Computed values

compound & symmetry & system & theory & remark & result \\
\hline
c-In2O3 & - & tellurium incorporated on the oxygen sublattice, spin-polarized, total moment 0 μB at charge state +4 and 1 μB at charge state +3 & DD-r2SCAN + one-dimensional multiphonon theory with HSE06 coupling & it has rearranged away from the named sites; one charge is never the lowest (negative U); from an extrapolated curve; near or past the s-wave limit, so it only shows fast capture; such values missed their lab check badly, and real capture can be far faster & direct nonradiative multiphonon electron capture cross section at room temperature, initial charge state +4 6.4e-13 cm² \\
wurtzite ZnO & P63mc & C on O's site, net spin 3 μB at charge +1 and 2 μB at charge 0 & DD-r2SCAN + one-dimensional multiphonon theory with HSE06 coupling & one charge is never the lowest (negative U); from an extrapolated curve; other routes probably dominate; depends on where the coupling is taken; such values missed their lab check badly, and real capture can be far faster & direct nonradiative multiphonon electron capture cross section at room temperature, initial charge state +1 9.6e-18 cm² \\
GaN & - & fluorine–iron defect pair (F_i–Fe_Ga), overall spin moment 3 μB when the defect charge is +1, 4 μB when it is 0, metastable arrangement when it is +1 & DD-r2SCAN + one-dimensional multiphonon theory with HSE06 coupling & the same atoms are lower as another defect; the pair isn't bound at some charges; from an extrapolated curve; near or past the s-wave limit, so it only shows fast capture; such values missed their lab check badly, and real capture can be far faster & direct multiphonon-emission cross section for valence-band hole capture at room temperature, q = 0 9.5e-14 cm² \\
α-Al2O3 & R-3c & Sn on Al's site, net spin 1 μB at charge 0 and 0 μB at charge -1 & HISS + one-dimensional multiphonon theory with HSE06 coupling & one charge is never the lowest (negative U); such values missed their lab check badly, and real capture can be far faster & direct nonradiative multiphonon electron capture cross section at room temperature, initial charge state 0 3.9e-16 cm² \\
zircon-type HfSiO4 & - & nitrogen incorporated on the oxygen sublattice, spin-polarized, total moment 0 μB at charge state +1 and 1 μB at charge state 0 & DD-r2SCAN + one-dimensional multiphonon theory with HSE06 coupling & one charge is never the lowest (negative U); the same atoms are lower as another defect; the spin is unsure; a lower electronic state was found; one vibration describes it poorly; other routes probably dominate; such values missed their lab check badly, and real capture can be far faster & direct multiphonon-emission cross section for valence-band hole capture at room temperature, q = 0 3.8e-17 cm² \\
tetragonal rutile SnO2 & - & gallium incorporated on the tin sublattice, spin-polarized, total moment 1 μB at charge state 0 and 0 μB at charge state -1 & HISS + one-dimensional multiphonon theory with HSE06 coupling & near or past the s-wave limit, so it only shows fast capture; such values missed their lab check badly, and real capture can be far faster & direct multiphonon-emission cross section for valence-band hole capture at room temperature, q = -1 2.5e-12 cm² \\
α-quartz SiO2 & P3221 & Hf on Si's site next to interstitial Na, net spin 0 μB at charge +1 and 1 μB at charge 0 & DD-r2SCAN + one-dimensional multiphonon theory with HSE06 coupling & one charge is never the lowest (negative U); from an extrapolated curve; near or past the s-wave limit, so it only shows fast capture; such values missed their lab check badly, and real capture can be far faster & direct nonradiative multiphonon electron capture cross section at room temperature, initial charge state +1 8.2e-12 cm² \\
ceria (CeO2) & Fm-3m & Sc on Ce's site, net spin 3 μB at charge +2 and 2 μB at charge +1 & r2SCAN + one-dimensional multiphonon theory with HSE06 coupling & the same atoms are lower as another defect; the carrier changes its orbital on the way; from an extrapolated curve; such values missed their lab check badly, and real capture can be far faster & direct multiphonon-emission cross section for valence-band hole capture at room temperature, q = +1 3.5e-19 cm² \\
beta-Ga2O3 & C2/m, #12 & vacancy–calcium defect pair (Va_O–Ca_Ga), mean bond lengths 1.84 Å to the 4 O neighbours of the Ga site and 1.91 Å to the 3 Ga neighbours of the O site, net magnetization 1 μB at charge +2 and 0 μB at charge +1, metastable configuration of charge +1 & HISS + one-dimensional multiphonon theory with HSE06 coupling & the host also self-traps holes; the repulsion is overstated; such values missed their lab check badly, and real capture can be far faster & direct multiphonon-emission cross section for valence-band hole capture at room temperature, q = +1 9.5e-20 cm² \\
InGaZnO4 & P2/m, #10 & vacancy–gallium defect pair (Va_Zn–Ga_Zn), cation-ordered cell, M = 1 μB at charge +2, M = 0 μB at charge +1 & HSE06 + one-dimensional multiphonon theory & one charge is never the lowest (negative U); depends on where the coupling is taken; such values missed their lab check badly, and real capture can be far faster & direct multiphonon-emission cross section for valence-band hole capture at room temperature, q = +1 1.2e-18 cm²; direct multiphonon-emission cross section for valence-band hole capture at 150 K, q = +1 1.2e-19 cm²; direct multiphonon-emission cross section for valence-band hole capture at 450 K, q = +1 3.4e-18 cm²; direct multiphonon rate coefficient for hole capture at room temperature into the defect with initial charge q = +1 9.9e-12 cm³/s; activation energy of the hole capture cross section near 300 K for charge state +1 0.07 eV \\
zinc-blende CdTe & F-43m & Re on Cd's site, net spin 0 μB at charge +1 and 1 μB at charge 0, in a metastable form at charge 0 & HISS + one-dimensional multiphonon theory with HSE06 coupling & a lower electronic state was found; from an extrapolated curve; other routes probably dominate; such values missed their lab check badly, and real capture can be far faster & direct nonradiative multiphonon electron capture cross section at room temperature, initial charge state +1 1.7e-16 cm² \\
4H-SiC & P63mc & P on C's site next to a vacancy of C, on the hexagonal site of C and the quasi-cubic site of C, net spin 1 μB at charge +2 and 0 μB at charge +1, in a metastable form at charge +2 & HSE06 + one-dimensional multiphonon theory & such values missed their lab check badly, and real capture can be far faster & direct multiphonon-emission cross section for valence-band hole capture at room temperature, q = +1 1.7e-17 cm²; direct multiphonon-emission cross section for valence-band hole capture at 150 K, q = +1 2.3e-18 cm²; direct multiphonon-emission cross section for valence-band hole capture at 450 K, q = +1 4.8e-17 cm²; direct multiphonon rate coefficient for hole capture at room temperature into the defect with initial charge q = +1 1.6e-10 cm³/s; activation energy of the hole capture cross section near 300 K for charge state +1 0.07 eV \\
AlN & - & manganese incorporated on the aluminum sublattice, spin-polarized, total moment 3 μB at charge state +1 and 4 μB at charge state 0 & HSE06 + one-dimensional multiphonon theory & from an extrapolated curve; other routes probably dominate; such values missed their lab check badly, and real capture can be far faster & direct multiphonon-emission cross section for valence-band hole capture at room temperature, q = 0 5.7e-19 cm²; direct multiphonon-emission cross section for valence-band hole capture at 150 K, q = 0 7.1e-19 cm²; direct multiphonon-emission cross section for valence-band hole capture at 450 K, q = 0 6e-19 cm²; direct multiphonon rate coefficient for hole capture at room temperature into the defect with initial charge q = 0 5.3e-12 cm³/s; activation energy of the hole capture cross section near 300 K for charge state 0 0.00 eV \\
beta-Si3N4 & P63/m & Ti on Si's site next to interstitial H, net spin 0 μB at charge +1 and 1 μB at charge 0, in a metastable form at charge 0 & HSE06 + one-dimensional multiphonon theory & from an extrapolated curve; other routes probably dominate; depends on where the coupling is taken; such values missed their lab check badly, and real capture can be far faster & direct nonradiative multiphonon electron capture cross section at room temperature, initial charge state +1 4e-24 cm²; direct nonradiative multiphonon electron capture cross section at T = 150 K, initial charge state +1 3.9e-24 cm²; direct nonradiative multiphonon electron capture cross section at T = 450 K, initial charge state +1 9.5e-24 cm²; electron capture coefficient Cn at room temperature by direct multiphonon capture, initial charge state +1 5.5e-17 cm³/s; apparent activation energy for thermally activated electron capture, from σn(T) near 300 K, capture at charge +1 0.03 eV \\
rutile TiO2 & - & chromium incorporated on the titanium sublattice, spin-polarized, total moment 2 μB at charge state 0 and 3 μB at charge state -1 & r2SCAN + one-dimensional multiphonon theory with HSE06 coupling & depends on the cell's size; depends on where the coupling is taken; such values missed their lab check badly, and real capture can be far faster & direct nonradiative multiphonon electron capture cross section at room temperature, initial charge state 0 4.3e-17 cm² \\
MgO & - & tin incorporated on the magnesium sublattice, spin-polarized, total moment 1 μB at charge state +1 and 0 μB at charge state 0 & DD-r2SCAN + one-dimensional multiphonon theory with HSE06 coupling & one charge is never the lowest (negative U); from an extrapolated curve; such values missed their lab check badly, and real capture can be far faster & direct nonradiative multiphonon electron capture cross section at room temperature, initial charge state +1 8.8e-16 cm² \\
hexagonal La2O3 & P-3m1 & Sr on La's site, net spin 2 μB at charge +1 and 1 μB at charge 0 & DD-r2SCAN + one-dimensional multiphonon theory with HSE06 coupling & the same atoms are lower as another defect; the host also self-traps holes; from an extrapolated curve; such values missed their lab check badly, and real capture can be far faster & direct multiphonon-emission cross section for valence-band hole capture at room temperature, q = 0 5.3e-15 cm² \\
Si & - & gallium–aluminum defect pair (Ga_Si–Al_Si), spin-polarized, total moment 1 μB at charge state -1 and 0 μB at charge state -2 & HSE06 + one-dimensional multiphonon theory & the pair isn't bound at some charges; such values missed their lab check badly, and real capture can be far faster & direct nonradiative multiphonon electron capture cross section at room temperature, initial charge state -1 8.3e-18 cm²; direct nonradiative multiphonon electron capture cross section at T = 150 K, initial charge state -1 4.2e-18 cm²; direct nonradiative multiphonon electron capture cross section at T = 450 K, initial charge state -1 1e-17 cm²; electron capture coefficient Cn at room temperature by direct multiphonon capture, initial charge state -1 1.7e-10 cm³/s; apparent activation energy for thermally activated electron capture, from σn(T) near 300 K, capture at charge -1 0.02 eV \\
zinc-blende GaAs & F-43m & N on As's site next to a vacancy of As, net spin 0 μB at charge +1 and 1 μB at charge 0 & HSE06 + one-dimensional multiphonon theory & one charge is never the lowest (negative U); such values missed their lab check badly, and real capture can be far faster & direct multiphonon-emission cross section for valence-band hole capture at room temperature, q = 0 8.2e-16 cm²; direct multiphonon-emission cross section for valence-band hole capture at 150 K, q = 0 1.3e-16 cm²; direct multiphonon-emission cross section for valence-band hole capture at 450 K, q = 0 1.7e-15 cm²; direct multiphonon rate coefficient for hole capture at room temperature into the defect with initial charge q = 0 1.3e-08 cm³/s; activation energy of the hole capture cross section near 300 K for charge state 0 0.06 eV \\
cubic Y2O3 & Ia-3, #206 & antimony incorporated on the yttrium sublattice, Y site with 6 O ligands, mean bond length 2.28 Å, net spin moment 1 μB when the charge is +1 and 0 μB when it is 0 & HSE06 + one-dimensional multiphonon theory & one charge is never the lowest (negative U); other routes probably dominate; such values missed their lab check badly, and real capture can be far faster & direct nonradiative multiphonon electron capture cross section at room temperature, initial charge state +1 4e-18 cm²; direct nonradiative multiphonon electron capture cross section at T = 150 K, initial charge state +1 6.8e-19 cm²; direct nonradiative multiphonon electron capture cross section at T = 450 K, initial charge state +1 2.7e-17 cm²; electron capture coefficient Cn at room temperature by direct multiphonon capture, initial charge state +1 6.5e-11 cm³/s; apparent activation energy for thermally activated electron capture, from σn(T) near 300 K, capture at charge +1 0.11 eV \\
monoclinic ZrO2 & P21/c & N on O's site, on the O site with 3 Zr neighbours at a mean 2.09 Å, net spin 1 μB at charge 0 and 0 μB at charge -1, in a metastable form at charge -1 & DD-r2SCAN + one-dimensional multiphonon theory with HSE06 coupling & one charge is never the lowest (negative U); the host also self-traps holes; from an extrapolated curve; other routes probably dominate; such values missed their lab check badly, and real capture can be far faster & direct multiphonon-emission cross section for valence-band hole capture at room temperature, q = -1 6.8e-17 cm² \\
rhombohedral perovskite LaAlO3 & - & antimony incorporated on the aluminum sublattice, spin-polarized, total moment 1 μB at charge state +1 and 0 μB at charge state 0 & HSE06 + one-dimensional multiphonon theory & one charge is never the lowest (negative U); other routes probably dominate; such values missed their lab check badly, and real capture can be far faster & direct nonradiative multiphonon electron capture cross section at room temperature, initial charge state +1 2.2e-17 cm²; direct nonradiative multiphonon electron capture cross section at T = 150 K, initial charge state +1 5e-17 cm²; direct nonradiative multiphonon electron capture cross section at T = 450 K, initial charge state +1 1.3e-17 cm²; electron capture coefficient Cn at room temperature by direct multiphonon capture, initial charge state +1 3.4e-10 cm³/s; apparent activation energy for thermally activated electron capture, from σn(T) near 300 K, capture at charge +1 -0.03 eV \\
diamond-cubic Ge & Fd-3m & Al on Ge's site next to N on Ge's site, net spin 0 μB at charge 0 and 1 μB at charge -1 & DD-r2SCAN + one-dimensional multiphonon theory with HSE06 coupling & one charge is never the lowest (negative U); from an extrapolated curve; near or past the s-wave limit, so it only shows fast capture; such values missed their lab check badly, and real capture can be far faster & direct nonradiative multiphonon electron capture cross section at room temperature, initial charge state 0 2.2e-13 cm² \\
bixbyite Sc2O3 & - & vacant scandium site, Sc site with 6 O ligands, mean bond length 2.12 Å, net spin moment 1 μB when the charge is -2 and 0 μB when it is -3 & r2SCAN + one-dimensional multiphonon theory with HSE06 coupling & one charge is never the lowest (negative U); from an extrapolated curve; other routes probably dominate; such values missed their lab check badly, and real capture can be far faster & direct multiphonon-emission cross section for valence-band hole capture at room temperature, q = -3 4.5e-15 cm² \\